| Crystal | Space group | Case | Theory | Remark | Result | expt. |
|---|---|---|---|---|---|---|
| monoclinic ZnCu<sub>2</sub>SiTe<sub>2</sub>Se<sub>2</sub> | #5 | - | HSE06 hybrid DFT | with a line 100% as strong at 398 cm⁻¹ | frequency of the strongest infrared line in HSE06 364 cm⁻¹ | - |
| rhombohedral ZnSmPO | #166 | - | r2SCAN meta-GGA | - | electronic permittivity by r2SCAN 7.79 | - |
| tetragonal intermetallic MgTi<sub>4</sub>Co<sub>5</sub> | #123 | - | r2SCAN meta-GGA | the magnetic order is undecided | net moment 0.3 μB/atom | - |
| tetragonal indium tungsten oxide In<sub>2</sub>WO<sub>6</sub> | #136 | - | HSE06 hybrid DFT | - | lattice thermal conductivity in its best direction at 300 K by the Boltzmann equation in HSE06 10.38 W/(m K) | - |
| orthorhombic intermetallic U<sub>2</sub>Tc | #65 | - | r2SCAN meta-GGA | - | energy of formation 0.0 eV/atom | - |
| hexagonal zinc tungsten nitride ZnWN<sub>2</sub> | #186 | - | r2SCANh | - | static permittivity 18 | - |
| orthorhombic zirconium palladium germanide Zr<sub>3</sub>Pd<sub>4</sub>Ge<sub>4</sub> | #71 | - | r2SCAN meta-GGA | - | resistivity at 300 K of a square wire 8 nm wide in r2SCAN, with any correction for spin-orbit coupling 77.2 μΩ cm; Drude lifetime of the electrons at 300 K in r2SCAN, with any correction for spin-orbit coupling 25.7 fs; phonon-limited resistivity at 77 K by Ziman's formula in r2SCAN, with any correction for spin-orbit coupling 10.26 μΩ cm; plasma energy in r2SCAN, with any correction for spin-orbit coupling 1.76 eV; rise of the phonon-limited resistivity with temperature at 300 K 0.357 % per K; ratio of the highest to the lowest resistivity by direction in r2SCAN, with any correction for spin-orbit coupling 4.88 | - |
| trigonal magnesium indium sulfide Mg<sub>2</sub>In<sub>2</sub>S<sub>5</sub> | #164 | temperature: 300 | HSE06+D3 | - | lattice thermal conductivity in its best direction at 300 K by the Boltzmann equation in HSE06 9.38 W/(m K); mean lattice thermal conductivity with one isotope of each element at 300 K by the Boltzmann equation in HSE06 6.92 W/(m K); share of the heat-carrying phonons' scattering that is by four-phonon collisions at 300 K by the Boltzmann equation in HSE06 12.3 %; free path beyond which half of the heat is carried at 300 K by the Boltzmann equation in HSE06 39.4 nm; lattice thermal conductivity along a at 300 K by the Boltzmann equation in HSE06 9.38 W/(m K); lattice thermal conductivity along b at 300 K by the Boltzmann equation in HSE06 9.38 W/(m K) | - |
| TbSbO4 | P-1 | - | HSE06 hybrid DFT | - | energy of formation -2.5 eV/atom | - |
| hexagonal titanium vanadium gallium carbide TiV<sub>2</sub>GaC<sub>2</sub> | #194 | (0001) facet | r2SCAN meta-GGA | - | surface energy 2.5 J/m2 | - |
| trigonal AlNaP<sub>2</sub>S<sub>6</sub> | #163 | - | r2SCAN meta-GGA | - | density 2.31 g/cm³; energy above competing phases 29 meV/atom; cohesive energy 3.66 eV/atom | - |
| monoclinic bismuth cobalt manganese oxide Bi<sub>2</sub>CoMnO<sub>6</sub> | #15 | - | r2SCAN+U | - | volume 12 Å³/atom | - |
| orthorhombic SnZn<sub>2</sub>SiN<sub>4</sub> | #31 | - | r2SCAN meta-GGA | - | lattice thermal conductivity in its best direction at 300 K by the Boltzmann equation in r2SCAN 41.16 W/(m K) | - |
| ilmenite-type potassium metaantimonate | - | - | r2SCAN+rVV10 | - | lattice thermal conductivity in its best direction at 300 K by the Boltzmann equation in r2SCAN 8.55 W/(m K) | - |
| tetragonal lithium magnesium indium telluride LiMg<sub>2</sub>InTe<sub>4</sub> | #121 | (1 0 2) facet | r2SCAN+rVV10 | - | surface energy 0.5 J/m2 | - |
| LaIrCu | Imma | - | r2SCAN meta-GGA | - | shear modulus 38 GPa; Young's modulus 103 GPa | - |
| β-Mg3As2 | P-3m1 | - | Boltzmann equation in r2SCAN | - | share of the lattice thermal conductivity that is tunnelling between modes at 300 K by the Boltzmann equation in r2SCAN 10.67 %; ratio of the best direction's lattice thermal conductivity to the worst's at 300 K by the Boltzmann equation in r2SCAN 1.14; lattice thermal conductivity in its worst direction at 300 K by the Boltzmann equation in r2SCAN 1.87 W/(m K); mean width of the phonons, as a share of their frequency, at 300 K by the Boltzmann equation in r2SCAN 4.71 %; mean lattice thermal conductivity in r2SCAN at 300 K 1.95 W/(m K) | - |
| antifluorite sodium telluride | - | temperature: 300, mass of: Te, mass: 26.6 | Boltzmann equation in r2SCAN, with Te's mass set to 26.6 | - | share of the lattice thermal conductivity that is tunnelling between modes at 300 K by the Boltzmann equation in r2SCAN, with one element's mass changed 2.25 %; share of the heat-carrying phonons' scattering that is by four-phonon collisions at 300 K by the Boltzmann equation in r2SCAN, with one element's mass changed 16.4 %; free path beyond which half of the heat is carried at 300 K by the Boltzmann equation in r2SCAN, with one element's mass changed 19.8 nm; lattice thermal conductivity along a at 300 K by the Boltzmann equation in r2SCAN, with one element's mass changed 4.77 W/(m K); lattice thermal conductivity along b at 300 K by the Boltzmann equation in r2SCAN, with one element's mass changed 4.77 W/(m K); lattice thermal conductivity along c at 300 K by the Boltzmann equation in r2SCAN, with one element's mass changed 4.77 W/(m K) | - |
| rock-salt HgS | Fm-3m | - | r2SCAN meta-GGA | - | bulk modulus 78 GPa | HgS (α (cinnabar), P3121): bulk modulus = 19.4 GPa (298 K) |
| FePd8 | I4/mmm | - | r2SCAN meta-GGA | - | volume 15 Å³/atom | - |
| Rh2InSi | Pmmn | - | r2SCAN, from the optical spectrum | - | plasma energy of the free electrons 4.70 eV | - |
| tetragonal hafnium molybdenum nitride HfMoN | #129 | - | r2SCAN meta-GGA | - | phonon-limited resistivity at 300 K along the best direction in r2SCAN 14.37 μΩ cm; ratio of the highest to the lowest resistivity by direction in r2SCAN 1.32; phonon-limited resistivity at 77 K by Ziman's formula in r2SCAN 1.72 μΩ cm; rise of the phonon-limited resistivity with temperature at 300 K in r2SCAN 0.412 % per K; Drude lifetime of the electrons at 300 K in r2SCAN 12.5 fs; plasma energy in r2SCAN 5.00 eV | - |
| MgFe2 | Fd-3m | double counting: fixed, bands: r2scan, kelvin: 600, wavelength: 5000 | r2SCAN+DMFT at 600 K with a fixed double counting | - | paramagnet's gap in DMFT's optics 0.0 eV; reflectance at 5000 nm by DMFT 86 %; absorption coefficient at 5000 nm by DMFT 32.3 per μm; weight of the conductivity under 0.5 eV by DMFT, as a share of the bands' 92 %; solar absorptance of a flat surface by DMFT 34.3 %; daylight transmittance of a metal's 10 nm film by DMFT 25 % | - |
| MgTiN2 | P2/c | temperature: 300 | r2SCAN meta-GGA | - | lattice thermal conductivity in its best direction at 300 K by the Boltzmann equation in r2SCAN 6.94 W/(m K); mean lattice thermal conductivity with one isotope of each element at 300 K by the Boltzmann equation in r2SCAN 5.65 W/(m K); share of the heat-carrying phonons' scattering that is by four-phonon collisions at 300 K by the Boltzmann equation in r2SCAN 24.8 %; free path beyond which half of the heat is carried at 300 K by the Boltzmann equation in r2SCAN 3.0 nm; lattice thermal conductivity along a at 300 K by the Boltzmann equation in r2SCAN 4.35 W/(m K); lattice thermal conductivity along b at 300 K by the Boltzmann equation in r2SCAN 5.89 W/(m K) | - |